Calculations on Si-site Sb (next to 4 Sn) in GeSiSn$_2$ (P3m1) (substituted fraction x = 1/8) with r2SCAN meta-GGA yield a ΔE$_{sub}$ of 0.31 eV. With TPSS, we obtain for Hf-site Pb in CHfNTi (R3m) (substituted fraction x = 1/7) (remark: doubtful: it includes the strain energy of another functional's geometry) a ΔE$_{sub}$ of 8.13 eV. Calculations on Cd-site Bi in CdS$_3$Sn (R$\bar{3}$) (substituted fraction x = 1/6) with SevenNet-0 (machine-learned potential) yield a ΔE$_{sub}$ of 0.38 eV. Calculations on Na-site Zn in nitratine (NNaO$_3$) (R$\bar{3}$c) (substituted fraction x = 1/8) with PET-OMat-S (machine-learned potential) yield a ΔE$_{sub}$ of 2.52 eV.